Compound	Symmetry	Case	Method	Remark	Result
4H-SiC	P63mc	As on Si's site next to interstitial H, 4H polytype, charge +1, spin 1/2, on the quasi-cubic site of Si, about Cs symmetry, nucleus: Si with 4 C at 1.87 Å and 1 H at 1.94 Å, 3.26 Å from the atom with the most spin	PBEsol on HSE06 geometries	this charge is never the stable one	atomic spin population (Voronoi partitioning) 0.022 electrons
alpha-quartz SiO2	P3221	B on Si's site next to interstitial H, charge +1, spin 1/2, about C1 symmetry, nucleus: O with 1 B at 1.41 Å and 1 Si at 1.65 Å, 2.24 Å from the atom with the most spin	HSE06	HSE06, which gave the structure, may spread the hole too far	¹⁷O isotropic hyperfine coupling constant -23.9 MHz; anisotropic ¹⁷O hyperfine coupling constant b (A∥ = a + 2b) -52.8 MHz; ¹⁷O quadrupolar coupling constant CQ 7.26 MHz; EFG asymmetry (Vxx − Vyy)/Vzz 0.49; atomic spin population (Voronoi partitioning) 0.312 electrons; integrated s spin density inside the atomic PAW sphere 0.005 electrons
MgCp2 adsorbed on hydroxylated bixbyite Y2O3(111), with 3.1 bridging OH per nm²	-	intact molecule, surface coverage 0.52 nm^-2	HSE06-D3//r2SCAN+rVV10	not checked against measurements; partly dissociated, with a bond stretched by over 18%	Ead (negative values indicate attraction to the surface) -2.10 eV
reaction CNH2(a) → CNH(a) + H(a) on δ-Ni2Si(100), Ni termination, b < a < c axis convention	-	-	harmonic transition-state theory on rev-vdW-DF2	this method missed its lab check on barriers	lg(k_fwd/s⁻¹) at 200 °C 4.4; lg(k_fwd/s⁻¹) at 300 °C 6.1; lg(k_fwd/s⁻¹) at 400 °C 7.3; log10 of the site-normalized backward rate constant in s⁻¹ at unit coverages, 300 °C 2.3
gas-phase dissociation TaF5(CO)⁺ (rearranged) → TaF5 + CO⁺	-	-	ωB97M-V//ωB97X-D3(BJ)	not checked against measurements	ΔE of dissociation at 0 K 3.08 eV
an NbOI2-type monolayer of NbOCl2	-	at +2% strain along the metal-oxygen chain axis with the other axis held, relaxed from a polar start	r2SCAN+rVV10	not checked against measurements	2D stress along the metal-oxygen chain axis (positive if tensile) 1.98 N/m; 2D stress along the halogen-bridged axis (positive if tensile) 0.11 N/m
a free-standing (100) film of 6 cation layers cut from rutile (P42/mnm) TiO2	-	2×2 cell, with 3 × (O replaced by NH) on each face per 54 Å² cell	PBEsol on r2SCAN+rVV10 geometries	not checked against measurements	surface energy σ (mean of both faces, relative to the crystal and free NH3 and H2O at 0 K) 1.71 J m-2; energy of reaction of the bare film with NH3 to release H2O, per O replaced by NH (exothermic if negative) 1.014 eV
N on O's site in amorphous InGaZnO4 of low density (5.53 g/cm³)	-	at an O site originally bonded to Zn at 1.82 Å, Ga at 1.90 Å, In at 2.21 Å, In at 2.49 Å	HISS	a learned potential made the glass; not checked against measurements, and a related check on crystals missed; a single hole may be bound too weakly; one site in one model	effective U of the defect 1.23 eV
Si(100)-(2×1) with H-Si-Si-H surface dimers	-	reaction Si-H* + Ti(NMe2)4 → Si-Ti(NMe2)3* + HNMe2 (ligand exchange on a hydrogen-ended surface), in-plane supercell area 1.18 nm²	ωB97M-V//r2SCAN+rVV10	not checked against measurements; a lower path may exist	ΔE‡ (from the adsorbed state) 0.85 eV; saddle-point energy relative to the separated reactants 0.09 eV; Eb,rev referenced to the adsorbed products 0.54 eV; overall energy barrier including desorption (largest rise from any state to a later one) 0.85 eV
wurtzite beryllium oxide	-	substitutional indium on the beryllium site	r²SCAN	-	net atomic charge of In from Bader analysis, defect charge state +1 1.90 e; net atomic charge of In from Bader analysis, defect charge state 0 1.37 e; net atomic charge of In from Bader analysis, defect charge state -1 0.80 e; net atomic charge of In from Bader analysis, defect charge state -3 -0.53 e
isolated neutral F–La diatomic system	-	head-on impact, CM-frame energies, lowest electronic state obtained	scalar-relativistic CCSD(T)	not checked against measurements	classical turning point at 1000 eV 0.4922 Å
nickel disilicide (NiSi2)	Fm-3m	missing silicon atom	PBEsol	the same calculation in r2SCAN missed its lab check on diffusion in compounds	migration energy barrier 1.27 eV
Si:Te (Fd-3m, [Te] = 3.9×10²⁰ cm⁻³, 0.781% of Si sites)	-	host at its undoped r2SCAN lattice constants, with an ordered array of neutral impurities	r²SCAN	not checked against measurements	computed shift in band-gap energy when only the dopants' lattice strain is included 0.007 eV
polar orthorhombic (Pca21) ZrO2 with Gd on 6.25% of the cation sites and Ta on 6.25% of the cation sites	-	stress-free, one quasi-random Zr28Gd2Ta2O64 cell, uniform polarization reversal with oxygen crossing the cation planes, through Pbcm	r2SCAN+rVV10	4f levels left out	volume per cation site at the transition state 33.33 Å³; computed band gap Eg (at the transition state) 4.18 eV
aqueous conversion of [Hf(C2H3O2)(OH)5]²⁻ (distorted pentagonal bipyramidal, singlet, ligand bound by 2 carboxyl O) to [Hf(C2H3O2)(OH)5]²⁻ (octahedral, singlet, ligand bound by 1 carboxyl O)	-	ligand, in any protonation state: acetate	r2SCAN-D4/SMD//B3LYP-D4 with no outer waters	not checked against measurements	standard-state Gibbs free energy change (25 °C) -1.1 kJ mol⁻¹
Al- and F-doped o-HfO2 (Pca2₁), Al on 3.12% of cation sites and F on 1.56% of anion sites	-	stress-free, one SQS (Hf31AlO63F), homogeneous switching, polar layers become spacers and spacers become polar	HSE06 on r2SCAN+rVV10 geometries	-	computed band gap Eg (at the transition state) 6.73 eV
an isolated pair of neutral H and Rb atoms	-	lowest electronic state found, relative to the separate atoms	scalar-relativistic PBE0	not checked against measurements	V(r = 0.6 Å) 62.91 eV; V(r = 0.7 Å) 39.49 eV; V(r = 0.8 Å) 25.61 eV; V(r = 0.9 Å) 17.21 eV; V(r = 1 Å) 12.00 eV; V(r = 1.1 Å) 8.322 eV
Ir(111)-(2×2) with 0.25 ML of O in fcc sites	-	C atom (bonded to H, 2 C and Ru; one of 7 alike) of intact adsorbed Ru(EtCp)2, areal coverage of 0.98 per square nanometer	RPBE ΔSCF on r2SCAN+rVV10 geometries	not checked against measurements; partly dissociated, with a bond stretched by over 18%; the hole is probably overscreened in this small cell	C 1s XPS chemical shift vs. C bonded to H, 2 C and Ru in the free Ru(EtCp)2 molecule (non-hydrogen neighbours at 1.43, 1.43 and 2.18 Å), after addition of the work function of the adsorbate-free surface 0.74 eV
the aqueous cleavage of the Zr-O bond of Zr(OH)3-OZr(OH)3 (a cluster model of ZrO2) by HF with H3O⁺	-	3 further explicit waters, etchant at 1 mol/L, its parts already together, a path on which the metal first binds the new group	r2SCAN-D4/SMD//B3LYP-D4	this method missed its lab check; the change with temperature is unreliable; the metal has fewer neighbors than in many solids, so may react far more easily than its film; the metal may hold too few waters; ωB97M-V's barriers on metals are below measured ones; forms with a further bridge, which can be much lower, were left out	log10 of the per-bond transition state theory rate in s⁻¹ at 80 °C with 1 M preformed etchant complex 6.3
a-SiC:H with 42 at.% H (modeled as Si40C44H60)	-	one H2 molecule	r2SCAN+rVV10	not checked against measurements; the glass is a bond-switching model	E_sol (most stable site, vs. free gas, < 0 if bound, median of 5 cells) -0.11 eV; E_sol + ΔZPE (lowest-energy site, free-gas reference, negative if bound, median of 5 cells) -0.04 eV
gas-phase DEA reaction FeBr(CO)3 + e⁻ → Fe(CO)3⁻ + Br	-	-	r2SCAN-D4//ωB97X-D3(BJ)	not checked against measurements; a ground state's spin is unsure	thermochemical threshold at 0 K 1.08 eV
Al3Ti	I4/mmm	free-standing 0.44 nm thick (101) film, D022 structure, 5 atomic layers, both faces Al-terminated and cut 0.87 Å above the next Al layer	RPBE on rescaled r2SCAN geometries	functionals differ widely on its moments	maximum atomic magnetic moment 0.28 μB; minimum local magnetic moment (negative if antiparallel to the largest) -0.01 μB; sum of local magnetic moments per 5-atom cell 0.26 μB
the aqueous cleavage of the Si-O bond of Si-OH at a corner of the cage Si4O6, whose other corners bear H (a cluster model of SiO2) by HF with H3O⁺	-	3 further explicit waters, etchant at 1 mol/L, its parts already together, associative path	ωB97M-V/SMD//B3LYP-D4	this method missed its lab check	gas-phase electronic contribution to the activation free energy at 25 °C 10.0 kJ mol⁻¹; continuum solvation contribution to ΔG‡ at 25 °C -30.1 kJ mol⁻¹; zero-point component ΔE_ZPE of the Gibbs activation energy at 25 °C 12.4 kJ mol⁻¹; thermal enthalpy correction to ΔG‡ (excluding ZPE) at 25 °C -1.7 kJ mol⁻¹; entropic contribution (−TΔS‡) to the Gibbs free energy of activation at 25 °C 59.6 kJ mol⁻¹
reaction InClBr(g) + e⁻ → InCl(g) + Br⁻(g)	-	-	PBE0-D3(BJ)//ωB97X-D3(BJ)	not checked against measurements	thermochemical threshold at 0 K -1.78 eV